{"compound": "orthorhombic lanthanum silver indium selenide (La3AgIn2Se8)", "space_group": "#36", "method": "HSE", "theoretical band-gap energy [eV]": 1.64}
{"compound": "tetragonal calcium tin telluride (CaSnTe2)", "space_group": "#129", "method": "r²SCAN+rVV10", "G [GPa]": 27, "Young modulus [GPa]": 68}
{"compound": "triclinic Tl2AgGa3Al4S12", "space_group": "#1", "method": "r²SCAN", "lattice thermal conductivity along the a axis at 300 K from the Boltzmann transport equation with r2SCAN [W/m·K]": 0.53, "r2SCAN lattice thermal conductivity κ_L in the b direction at 300 K from the phonon Boltzmann equation [W/m·K]": 1.38, "lattice thermal conductivity κ_L in the c direction at 300 K from the phonon BTE with the r2SCAN functional [W/m·K]": 0.54, "MFP below which phonons contribute 50% of κ_lat at 300 K (r²SCAN, BTE) [nm]": 5.2, "Tr(κ_L)/3 of the isotopically pure material at 300 K (BTE, r2SCAN functional) [W/m·K]": 0.82, "4-phonon to total scattering rate ratio for heat-carrying modes (phonon BTE, r2SCAN, 300 K) [%]": 14.0}
{"compound": "CaSi3F", "space_group": "P-3m1", "system": "temperature: 300", "method": "r²SCAN", "lattice thermal conductivity κ_L in the c direction at 300 K from the phonon BTE with the r2SCAN functional [W/m·K]": 8.42}
{"compound": "tetragonal potassium copper magnesium fluoride (K3Cu2MgF9)", "space_group": "#125", "method": "r²SCAN", "max. atomic moment [Bohr magnetons]": 0.75, "μ_0M [T]": 0.00, "energy of the lowest non-ferromagnetic order relative to the ferromagnetic state [meV per magnetic atom]": -25}
{"compound": "orthorhombic TlSbS4", "space_group": "#54", "method": "r²SCAN+rVV10", "formation energy from the elements [eV atom⁻¹]": -0.23}
{"compound": "orthorhombic indium antimonide (InSb)", "space_group": "#55", "system": "(100) slab", "method": "r²SCAN+rVV10", "surface energy [J/m²]": 0.41}
{"compound": "monoclinic vanadium dioxyfluoride (VO2F)", "space_group": "#14", "method": "r²SCAN", "G [GPa]": 22, "Young modulus [GPa]": 46}
{"compound": "tetragonal rubidium gold bromide (Rb4Au3Br)", "space_group": "#123", "method": "G₀W₀@r²SCAN", "theoretical minimum direct gap minus fundamental gap from G0W0, excluding exciton binding [eV]": 1.34}
{"compound": "orthorhombic calcium rhenium carbide (Ca2ReC2)", "space_group": "#62", "method": "GGA-PBEsol", "G [GPa]": 41, "Young modulus [GPa]": 102}
{"compound": "orthorhombic Na-Sn-Bi compound Na3SnBi2", "space_group": "#63", "method": "r²SCAN", "G [GPa]": 16, "Young modulus [GPa]": 42}
{"compound": "orthorhombic Ca-Ni-In compound CaNiIn2", "space_group": "#63", "method": "r²SCAN", "average interband ε_2 from 800 to 2500 nm": 26.7, "mean absorption cross section per unit volume of a small sphere in water at wavelengths from 700 to 1350 nm [μm² per μm³]": 7.0, "mean absorption cross section per unit volume of a small sphere in water at wavelengths from 400 to 700 nm [μm² per μm³]": 16.0}
{"compound": "cubic gold tantalum telluride (Au3TaTe4)", "space_group": "#215", "system": "temperature: 900, carriers: electrons, doping: 19", "method": "phonons at Γ and the response to a field (r²SCAN+rVV10)", "static dielectric constant ε_s (AMSET input)": 10.6, "effective polar phonon frequency in energy units [meV]": 9}
{"compound": "tetragonal zinc beryllium oxide (ZnBe2O3)", "space_group": "#119", "system": "temperature: 300", "method": "HSE", "largest eigenvalue of the κ_l tensor at 300 K (HSE06 + BTE) [W/m·K]": 57.52, "isotopically pure mean κ_L at 300 K (HSE06, BTE) [W/m·K]": 51.13, "proportion of heat-carrying phonon scattering due to 4-phonon interactions at 300 K (Peierls-Boltzmann equation, HSE06 hybrid functional) [%]": 4.0, "phonon mean free path at 50% cumulative lattice thermal conductivity at 300 K (BTE, HSE06) [nm]": 63.7, "lattice thermal conductivity κ_a at 300 K (Boltzmann transport, HSE06 hybrid functional) [W/m·K]": 57.52, "κ_L along b at 300 K (BTE, HSE06) [W/m·K]": 57.52}
{"compound": "cubic Mn-Fe-Co compound MnFe3Co4(100) surface", "space_group": "#229", "method": "r²SCAN", "surface energy [J/m²]": 2.91}
{"compound": "tetragonal WBO4", "space_group": "#141", "system": "start: HSE06", "method": "DFT (HSE06)", "E_g (HSE06 starting point for G₀W₀) [eV]": 1.90}
{"compound": "tetragonal Sc-Mg-Au compound ScMgAu2", "space_group": "#123", "method": "r²SCAN", "V/N [Å³ per atom]": 18.5}
{"compound": "Ta5Fe6GeSb4", "space_group": "R3m", "method": "r²SCAN", "net spin moment [μ_B/atom]": 0.06}
{"compound": "cubic cadmium telluride (CdTe2)", "space_group": "#205", "system": "temperature: 300", "method": "Boltzmann equation in PET-MAD, on a structure that the potential relaxed and DFT didn't", "off-diagonal fraction κ_OD/κ_L at 300 K (phonon Boltzmann transport, MLFF) [%]": 24.10, "proportion of heat-carrying phonon scattering due to 4-phonon interactions at 300 K (Peierls-Boltzmann equation, machine-learning force field) [%]": 10.5, "phonon mean free path at 50% cumulative lattice thermal conductivity at 300 K (BTE, machine-learning potential) [nm]": 11.3, "aa component of the lattice thermal conductivity tensor at 300 K (phonon Boltzmann equation, ML interatomic potential) [W/m·K]": 0.69, "lattice thermal conductivity κ_b at 300 K from BTE calculations with an ML potential [W/m·K]": 0.69, "κ_L along c at 300 K (MLIP-BTE) [W/m·K]": 0.69}
{"compound": "orthorhombic PbCdSiS4", "space_group": "#19", "method": "r²SCAN+rVV10", "bulk elastic modulus [GPa]": 35}
{"compound": "tetragonal Ta-Nb-Sn compound TaNb2Sn", "space_group": "#123", "method": "r²SCAN", "ρ_calc [g/cm3]": 10.73, "ΔE vs. competing phases [meV per atom]": 58, "atomisation energy per atom [eV atom⁻¹]": 6.15, "electronic DOS g(E_F) [per eV per atom]": 0.69}
{"compound": "MgBeCo4O8", "space_group": "F-43m", "system": "temperature: 300", "method": "Boltzmann equation in PET-MAD, on a structure that the potential relaxed and DFT didn't", "directionally averaged lattice contribution to the thermal conductivity at 300 K (MLFF + BTE) [W/m·K]": 28.52, "maximum directional lattice thermal conductivity κ_lat at T = 300 K (BTE with MLIP force constants) [W/m·K]": 28.52, "Boltzmann-transport lattice thermal conductivity κ_l along the poorest-conducting direction at 300 K from a machine-learned force field [W/m·K]": 28.52, "lattice thermal conductivity anisotropy ratio κ_max/κ_min at 300 K (BTE, machine-learned potential)": 1.00, "isotropic average of κ_l at 300 K in the absence of isotopic disorder (MLFF-based Boltzmann transport calculation) [W/m·K]": 28.77, "mean relative phonon linewidth at 300 K (BTE, machine-learning potential) [%]": 0.60}
{"compound": "rhombohedral ordered CaTe0.5Se0.5", "space_group": "#166", "method": "r²SCAN+rVV10", "formation energy from the elements [eV atom⁻¹]": -2.11}
{"compound": "tetragonal AgCuB2Se4", "space_group": "#82", "method": "HSE", "theoretical band-gap energy [eV]": 2.64}
{"compound": "orthorhombic gold indium gallium telluride (Au2InGaTe4)", "space_group": "#23", "method": "r²SCAN", "V/N [Å³ per atom]": 32.0}
{"compound": "rhombohedral Zr-Re-Os compound Zr5ReOs4", "space_group": "#166", "method": "GGA-PBEsol", "ρ_calc [g/cm3]": 13.58, "electronic DOS g(E_F) [per eV per atom]": 0.26}
{"compound": "rhombohedral potassium zinc gallium phosphide (KZnGa3P4)", "space_group": "#160", "method": "r²SCAN", "formation energy from the elements [eV atom⁻¹]": -0.51}
{"compound": "monoclinic biphenyl (C12H10)", "space_group": "#14", "system": "(100) slab", "method": "r²SCAN+rVV10", "surface energy [J/m²]": 0.14}
{"compound": "rhombohedral gadolinium tungsten molybdenum oxide (Gd8W9Mo3O48)", "space_group": "#146", "method": "HSE", "static dielectric constant κ": 6.2}
{"compound": "orthorhombic titanium tin oxide (TiSnO4)", "space_group": "#29", "method": "r²SCAN", "ρ_calc [g/cm3]": 5.46, "atomisation energy per atom [eV atom⁻¹]": 5.76}
{"compound": "hexagonal Ca3Mg6SnGeSi3(10-13) surface", "space_group": "#173", "method": "r²SCAN", "remark": "may be polar", "surface energy [J/m²]": 0.96}
{"compound": "L21 Co2MnGe", "method": "r²SCAN", "V/N [Å³ per atom]": 11.5}